Calculated properties

Formula & System & Functional & Remark & Result \\
\hline
low-quartz SiO$_{2}$(0001) with 9.7 geminal silanols per square nanometre, in which 6.3 OH per square nanometre have been exchanged for F & one impact of a neutral 25 eV Ar atom, incident along the normal, on a line that passes 0.42 Å from F at the top and 1.70 Å from H 0.1 Å below the top, slab at 0 K, depths below the host's highest atom, negative above it & r2SCAN molecular dynamics & the total energy wasn't well conserved; one trajectory, not a mean & substrate kinetic energy E$_{k}$ at 71.2 fs 7.61 eV; substrate kinetic energy E$_{k}$ at 111.7 fs 9.43 eV; substrate kinetic energy E$_{k}$ at 152.2 fs 8.82 eV; substrate kinetic energy E$_{k}$ at 233.2 fs 6.91 eV; substrate kinetic energy E$_{k}$ at 273.7 fs 6.28 eV; substrate kinetic energy E$_{k}$ at 314.2 fs 5.82 eV \\
clean MgO(100) surface & one impact of a neutral 35 eV Ar atom, incident along the normal, aimed at a point 0.1 Å from the highest atom, which is O, on a line that passes 0.09 Å from O at the top and 0.10 Å from Mg 2.1 Å below the top, slab at 0 K, depths below the host's highest atom, negative above it & r2SCAN molecular dynamics & the total energy wasn't well conserved; one trajectory, not a mean & substrate kinetic energy E$_{k}$ at 198.4 fs 10.60 eV \\
Br-terminated Si(100)-(2×1) (one Br per dimer atom) & one impact of a neutral 35 eV Ar atom, incident along the normal, aimed at a point 0.1 Å from the highest atom, which is Br, on a line that passes 0.10 Å from Br 2.1 Å above the top and 0.70 Å from Si at the top, slab at 0 K, depths below the host's highest atom, negative above it & r2SCAN molecular dynamics & one trajectory, not a mean & substrate kinetic energy E$_{k}$ at 1 fs 0.00 eV; substrate kinetic energy E$_{k}$ at 6 fs 0.00 eV; substrate kinetic energy E$_{k}$ at 11 fs 0.00 eV; substrate kinetic energy E$_{k}$ at 16.2 fs 0.11 eV; substrate kinetic energy E$_{k}$ at 23.7 fs 8.94 eV; substrate kinetic energy E$_{k}$ at 26.3 fs 17.36 eV \\
bare Ge(100)-p(2×2) surface with asymmetric dimers & one impact of a neutral 15 eV Ar atom, incident along the normal, aimed at a point 0.1 Å from the highest Ge atom, on a line that passes 0.10 Å from Ge at the top and 1.87 Å from Ge 1.6 Å below the top, slab at 0 K, depths below the host's highest atom, negative above it & r2SCAN molecular dynamics & one trajectory, not a mean & substrate kinetic energy E$_{k}$ at 76.1 fs 11.29 eV; substrate kinetic energy E$_{k}$ at 117.1 fs 6.71 eV; substrate kinetic energy E$_{k}$ at 537.1 fs 2.50 eV \\
Mo(110) without adsorbates & one impact of a neutral 75 eV Ar atom, incident along the normal, on a line that passes 0.87 Å from Mo at the top and 0.84 Å from Mo 2.1 Å below the top, slab at 0 K, depths below the host's highest atom, negative above it & r2SCAN molecular dynamics & one trajectory, not a mean & substrate kinetic energy E$_{k}$ at 0.7 fs 0.00 eV; substrate kinetic energy E$_{k}$ at 4.1 fs 0.00 eV; substrate kinetic energy E$_{k}$ at 7.5 fs 0.00 eV; substrate kinetic energy E$_{k}$ at 10.9 fs 0.00 eV; substrate kinetic energy E$_{k}$ at 14.4 fs 0.08 eV; substrate kinetic energy E$_{k}$ at 18.4 fs 4.86 eV \\
single-layer MoS$_{2}$ & one impact of a neutral 25 eV Xe atom, incident along the normal, aimed at a point 0.1 Å from the highest Mo atom, on a line that passes 1.77 Å from S at the top and 1.80 Å from S at the top, slab at 0 K, depths below the host's highest atom, negative above it & r2SCAN molecular dynamics & one trajectory, not a mean & substrate kinetic energy E$_{k}$ at 1.3 fs 0.00 eV; substrate kinetic energy E$_{k}$ at 11.6 fs 0.00 eV; substrate kinetic energy E$_{k}$ at 22.4 fs 0.01 eV; substrate kinetic energy E$_{k}$ at 33.5 fs 0.24 eV; substrate kinetic energy E$_{k}$ at 46.4 fs 1.94 eV; substrate kinetic energy E$_{k}$ at 69.2 fs 5.55 eV \\
Al(100) without adsorbates & one impact of a neutral 25 eV Ar atom, incident along the normal, aimed at a point 0.1 Å from the highest Al atom, on a line that passes 0.10 Å from Al at the top and 1.90 Å from Al 2.1 Å below the top, slab at 0 K, depths below the host's highest atom, negative above it & r2SCAN molecular dynamics & one trajectory, not a mean & substrate kinetic energy E$_{k}$ at 311.4 fs 2.94 eV \\
free monolayer of h-BN & one impact of a neutral 5 eV Cl atom, incident along the normal, on a line that passes 0.71 Å from B at the top and 0.73 Å from N at the top, slab at 0 K, depths below the host's highest atom, negative above it & r2SCAN molecular dynamics & one trajectory, not a mean & substrate kinetic energy E$_{k}$ at 1.3 fs 0.00 eV; substrate kinetic energy E$_{k}$ at 13 fs 0.01 eV; substrate kinetic energy E$_{k}$ at 24.7 fs 0.03 eV; substrate kinetic energy E$_{k}$ at 40.2 fs 1.33 eV; substrate kinetic energy E$_{k}$ at 82.1 fs 2.77 eV; substrate kinetic energy E$_{k}$ at 124 fs 2.42 eV \\
rearranged form of amorphous Al2O3 with F & one impact of a neutral 50 eV Ar atom, incident along the normal, aimed at a point 0.1 Å from the middle of the widest gap between the top atoms, on a line that passes 0.39 Å from Al 1.4 Å below the top and 1.55 Å from O 0.9 Å below the top, slab at 0 K, depths below the host's highest atom, negative above it & r2SCAN molecular dynamics & one trajectory, not a mean; a learned potential made the glass & substrate kinetic energy E$_{k}$ at 228 fs 10.64 eV \\
clean TiN(100) surface & one impact of a neutral 50 eV Ar atom, incident at 55° from the normal, on a line that passes 1.89 Å from N at the top and 1.72 Å from Ti 0.2 Å below the top, slab at 0 K, depths below the host's highest atom, negative above it & r2SCAN molecular dynamics & one trajectory, not a mean & substrate kinetic energy E$_{k}$ at 146.4 fs 11.67 eV; substrate kinetic energy E$_{k}$ at 228.9 fs 7.24 eV \\
bare Ru(0001) & one impact of a neutral 25 eV H atom, incident along the normal, on a line that passes 0.77 Å from Ru at the top and 1.30 Å from Ru 2.0 Å below the top, slab at 0 K, depths below the host's highest atom, negative above it & r2SCAN molecular dynamics & one trajectory, not a mean; leaves out the loss to the electrons, which may be larger & substrate kinetic energy E$_{k}$ at 5.7 fs 0.20 eV; substrate kinetic energy E$_{k}$ at 6.6 fs 0.21 eV; substrate kinetic energy E$_{k}$ at 7.7 fs 0.40 eV; substrate kinetic energy E$_{k}$ at 7.8 fs 0.52 eV; substrate kinetic energy E$_{k}$ at 9.8 fs 0.95 eV; substrate kinetic energy E$_{k}$ at 11.7 fs 1.01 eV \\
GaN(0001) with three Cl for every four top Ga atoms & one impact of a neutral 50 eV Ar atom, incident along the normal, on a line that passes 1.65 Å from Cl 1.8 Å above the top and 1.91 Å from Cl 1.8 Å above the top, slab at 0 K, depths below the host's highest atom, negative above it & r2SCAN molecular dynamics & the total energy wasn't well conserved; one trajectory, not a mean & substrate kinetic energy E$_{k}$ at 664.4 fs 7.84 eV \\
single-layer WSe$_{2}$ & one impact of a neutral 25 eV Xe atom, incident along the normal, aimed at a point 0.1 Å from the highest W atom, on a line that passes 1.84 Å from Se at the top and 1.87 Å from Se at the top, slab at 0 K, depths below the host's highest atom, negative above it & r2SCAN molecular dynamics & one trajectory, not a mean & substrate kinetic energy E$_{k}$ at 318.3 fs 8.20 eV; substrate kinetic energy E$_{k}$ at 360.3 fs 6.38 eV \\
reconstructed bare β-Si$_{3}$N$_{4}$(0001) & one impact of a neutral 50 eV Ar atom, incident at 75° from the normal, on a line that passes 0.98 Å from N at the top and 1.38 Å from Si 0.6 Å below the top, slab at 0 K, depths below the host's highest atom, negative above it & r2SCAN molecular dynamics & one trajectory, not a mean & substrate kinetic energy E$_{k}$ at 0.8 fs 0.00 eV; substrate kinetic energy E$_{k}$ at 5 fs 0.00 eV; substrate kinetic energy E$_{k}$ at 9.2 fs 0.00 eV; substrate kinetic energy E$_{k}$ at 13.4 fs 0.00 eV; substrate kinetic energy E$_{k}$ at 17.6 fs 0.00 eV; substrate kinetic energy E$_{k}$ at 21.8 fs 0.00 eV \\
Cl-covered Si$_{0.5}$Ge$_{0.5}$(100)(2×1) (two Cl per dimer, one on each atom) & one impact of a neutral 50 eV Kr atom, incident along the normal, on a line that passes 0.53 Å from Cl 2.0 Å above the top and 1.22 Å from Ge at the top, slab at 0 K, depths below the host's highest atom, negative above it & r2SCAN molecular dynamics & one trajectory, not a mean & substrate kinetic energy E$_{k}$ at 35.6 fs 16.16 eV; substrate kinetic energy E$_{k}$ at 48.1 fs 32.95 eV; substrate kinetic energy E$_{k}$ at 110 fs 19.71 eV; substrate kinetic energy E$_{k}$ at 201.1 fs 8.76 eV; substrate kinetic energy E$_{k}$ at 297.1 fs 12.02 eV; substrate kinetic energy E$_{k}$ at 417.1 fs 8.62 eV \\